Calculated properties

According to LAK, the point defect Re$_{\mathrm{W}}$ in WNbS$_2$Te$_2$ in P$\bar{6}$m2, No. 187 (sublattice concentration 1/4) (remark: doubtful: the cells may differ in a second way, such as a distortion that only some of them made, so their differences needn't come from the stated change) has an electronic density of states near the Fermi level (within about 0.4 eV) of 0.533 states/eV per atom.
According to r2SCAN+D3(BJ), W substituting for Mo in NbMoS2Se2 in P3m1 (1 in 4) (remark: doubtful) has an electronic density of states near the Fermi level (within about 0.4 eV) of 0.369 states/eV per atom.
At the DFT-PBE level, the point defect Bi$_{\mathrm{Zr}}$ (site 1 of 2) in ordered Hf$_{0.25}$Zr$_{0.75}$N in Pmmm, No. 47 (8.33% Bi-doped) shows an electronic density of states near the Fermi level (within about 0.4 eV) of 0.313 states/eV per atom.
At the DFT (LDA) level, In4GaSb5 in R3m (remark: doubtful) shows an electronic density of states near the Fermi level (within about 0.4 eV) of 0.043 states/eV per atom.
At the DFT (LDA) level, Hf2ZrTiN4 in C2/m shows an electronic density of states near the Fermi level (within about 0.4 eV) of 0.369 states/eV per atom.
At the PBE+D3(BJ) level, the point defect Al$_{\mathrm{Ti}}$ in ordered Zr$_{0.5}$Ti$_{0.5}$Te$_2$ in P2/m, No. 10 (sublattice concentration 1/4) shows an electronic density of states near the Fermi level (within about 0.4 eV) of 0.413 states/eV per atom.
According to DFT (LDA), the point defect Bi$_{\mathrm{Hf}}$ in HfWS$_2$Se$_2$ in P3m1, No. 156 (sublattice concentration 1/4) has an electronic density of states near the Fermi level (within about 0.4 eV) of 0.228 states/eV per atom.
According to DFT-PBE, ordered SnS$_{1.5}$Te$_{0.5}$ in Imm2, No. 44 has an electronic density of states near the Fermi level (within about 0.4 eV) of 0.170 states/eV per atom.
At the revPBE level, ordered Zr$_{0.5}$Ti$_{0.5}$H in Pm, No. 6 shows an electronic density of states near the Fermi level (within about 0.4 eV) of 0.635 states/eV per atom.
At the DFT-PBE level, Al$_2$NP in R$\bar{3}$m, No. 166 shows an electronic density of states near the Fermi level (within about 0.4 eV) of 0.195 states/eV per atom.
At the DFT-PBE level, In$_2$CuO$_4$ in Fd$\bar{3}$m, No. 227 shows an electronic density of states near the Fermi level (within about 0.4 eV) of 0.493 states/eV per atom, a spin polarization near the Fermi level of -76.28 % and a largest single-site spin moment (m$_{max}$) of 0.593 Bohr magnetons.
According to MS2, the point defect v$_{\mathrm{Ru}}$[0] in Pt$_2$Ru in Immm, No. 71 (27-atom host supercell) has an electronic density of states near the Fermi level (within about 0.4 eV) of 1.236 states/eV per atom.